Crystal, System, Theory, Remark, "k_ion (Maxwellian electrons, kBT = 2 eV) [m³/s]", "k_ion (Maxwellian electrons, kBT = 3 eV) [m³/s]", "k_ion (Maxwellian electrons, kBT = 5 eV) [m³/s]", "k_ion (Maxwellian electrons, kBT = 10 eV) [m³/s]"
gaseous Si(vinyl)Cl3, name: trichloro(vinyl)silane, binary-encounter-Bethe (BEB) theory on Hartree-Fock orbitals with an ωB97M-V threshold, not checked against measurements, 2.1e-16, 2.2e-15, 1.8e-14, 1e-13
gaseous HfOBr2, name: dibromooxohafnium, binary-encounter-Bethe (BEB) theory on Hartree-Fock orbitals with an ωB97M-V threshold, not checked against measurements; Hartree-Fock's electronic state may differ from DFT's, 2.6e-16, 2.5e-15, 1.8e-14, 9.2e-14
gaseous ZrF2(OH)2, name: difluorodihydroxozirconium, binary-encounter-Bethe (BEB) theory on Hartree-Fock orbitals with an ωB97M-V threshold, not checked against measurements; Hartree-Fock's electronic state may differ from DFT's, 4e-17, 5.5e-16, 5.5e-15, 4e-14
gaseous Nb(OMe), name: methoxoniobium, binary-encounter-Bethe (BEB) theory on Hartree-Fock orbitals with an ωB97M-V threshold, not checked against measurements; Hartree-Fock's electronic state may differ from DFT's, 1.5e-15, 6.7e-15, 2.7e-14, 9.6e-14
gaseous SiEt(NMe2)2, name: bis(dimethylamido)(ethyl)silicon, binary-encounter-Bethe (BEB) theory on Hartree-Fock orbitals with an ωB97M-V threshold, not checked against measurements, 1.2e-15, 6.6e-15, 3.5e-14, 1.7e-13
gaseous Al(CF3), name: (trifluoromethyl)aluminium, binary-encounter-Bethe (BEB) theory on Hartree-Fock orbitals with an ωB97M-V threshold, not checked against measurements, 3.1e-16, 1.9e-15, 1e-14, 4.7e-14
gaseous Sn(NEtMe)3, name: tris(ethylmethylamido)tin, binary-encounter-Bethe (BEB) theory on Hartree-Fock orbitals with an ωB97M-V threshold, not checked against measurements, 1.3e-15, 8e-15, 4.7e-14, 2.4e-13
gaseous HfMeF, name: fluoro(methyl)hafnium, binary-encounter-Bethe (BEB) theory on Hartree-Fock orbitals with an ωB97M-V threshold, not checked against measurements; Hartree-Fock's electronic state may differ from DFT's; the spin-orbit correction may lower a closed shell slightly too much, 1.2e-15, 5.4e-15, 2.2e-14, 8.2e-14